| Formula | Case | Method | Remark | Result |
|---|---|---|---|---|
| one Zn atom on free-standing graphene with a divacancy rebuilt as three pentagons and three heptagons | where it lands | r2SCAN+rVV10 | this method missed its lab check | vertical distance from the sheet midplane 3.17 Å |
| elementary step PF3* + * → PF2* + F* on NiSi2(111) with Si termination | - | rev-vdW-DF2 | not checked against measurements | reaction energy for separately adsorbed reactants and products -0.93 eV |
| gaseous Pt(C2H4)(CO)3 | name: tricarbonyl(ethylene)platinum | ωB97M-V//ωB97X-D3(BJ) | not checked against measurements | IE_v 8.50 eV; IP_ad 7.71 eV; AEA to a weakly bound anionic complex of fragments 0.91 eV; E(neutral) − E(anion) at the optimised anion geometry (weakly bound fragments) 1.35 eV |
| m-HfO2(001) between two Ti3AlC(001) contacts | Al atom (bonded to 8 Ti at 2.79 to 3.01 Å and 1 Hf at 3.12 Å; in the electrode's outer plane) in a stack | r2SCAN ΔSCF | atoms' shifts narrowly missed their lab check; one small model of the interface; the stack's own moments are left out; the frozen core made Al's shifts 12% off in test molecules | Al 2p BE shift vs. the electrode-interior average -0.03 eV |
| α-quartz SiO2(0001) with 9.7 geminal silanols per nm² | C atom (in a molecule with no bond to the surface; bonded to 3 H and N; one of 2 alike) of intact adsorbed HNMe2, coverage 0.70 per nm² | r2SCAN ΔSCF on r2SCAN+rVV10 geometries | its lab check passed, but had no case like this | C 1s XPS binding energy referred to the vacuum level of the surface before adsorption and calibrated to a single measured peak 292.35 eV |
| a-Al2O3 (7.2 OH/nm²) | surface Al atom (bonded to 5 O, and to Cl of the adsorbate; 1.9 Å below the adsorbate-free surface's top heavy atom) beside intact adsorbed InCl3, adsorbed at an areal density of 0.90/nm² | r2SCAN on r2SCAN+rVV10 geometries | one small patch, and a learned potential made the glass; the surface is metastable, as it has a lower form; a bond of the surface opens | Al Bader charge (ground state) 2.51 e; final-state Bader charge of Al, including the core-hole charge 2.89 e |
| 4H-SiC | B_Si–C_i pair, 4H polytype, charge 0, spin 1/2, on the hexagonal site of Si, about Cs symmetry, nucleus: Si with 4 C at 1.87 to 1.94 Å, 2.94 Å from the atom with the most spin, mean of 2 alike | HSE | - | integrated spin magnetization in the atom's Voronoi volume 0.034 electrons; site-projected net spin of s character (PAW sphere) 0.009 electrons; PAW-sphere p spin population of the atom 0.016 electrons; integrated d spin density inside the atomic PAW sphere 0.001 electrons |
| Ga-Zn-O in the amorphous phase (Ga:Zn at. ratio 1:1) | Ga atom (with a share of the trapped electrons; neighbours O at 1.86, 1.87 and 1.88 Å; nearest metal Ga at 2.51 Å; 1.59 Å from the defect) at an O vacancy (charge 0; the missing O was bonded to 2 Ga and 2 Zn; nearest metals Ga at 1.4 Å, Ga at 1.6 Å, Zn at 2.3 Å, Zn at 2.8 Å and Zn at 2.9 Å) | HSE06 ΔSCF on r2SCAN geometries | not checked against measurements; a learned potential made the glass | XPS chemical shift ΔE_b of the Ga 2p level relative to its mean in the defect-free film -0.46 eV |
| wurtzite GaN with Ge on 12.5% of the cation sites and compensating vacancies on 4.17% of the cation sites | stress-free, one quasi-random Ga40Ge6N48 cell | LDA | not checked against measurements | lattice parameter a 3.150 Å; c lattice parameter 5.127 Å |
| one He atom on free-standing monolayer 1H-MoS2 with one S vacancy in the upper face | - | transition-state theory on RPBE-D3(0) on r2SCAN+rVV10 geometries | not checked against measurements; rough, by a factor of ten or more; no tunnelling | per-pore rate of crossing the membrane barrier as log₁₀(r/s⁻¹), from the free gas at 25 °C and 1 bar -84.1; per-pore rate of crossing the membrane barrier as log₁₀(r/s⁻¹), from the free gas at 400 °C and 1 bar -33.5 |
| a free film of polar orthorhombic (Pmn21) HfO2 | with water at a chemical potential of -1.5 eV from a free molecule's energy at 0 K, from bulk and surface energies alone | r2SCAN+rVV10 | this method missed its lab check; rough under about 2 nm | thickness below which it is more stable than the monoclinic (P21/c) phase (at that phase's density) 0.58 nm |
| CH4 adsorbed on Si-terminated MnP-type RhSi(011) (axes b < a < c) | - | r2SCAN+rVV10//rev-vdW-DF2 | the same calculation in rev-vdW-DF2 missed its lab check | chemisorption or physisorption energy (negative if bound) -0.18 eV |